Computed values

When trigonal Ge5Si (P-3m1) (ε_biax = -3% in the (0001) plane) is calculated with DFT-PBEsol (remark: without LO-TO splitting), the highest Γ-point phonon frequency is 410 cm⁻¹.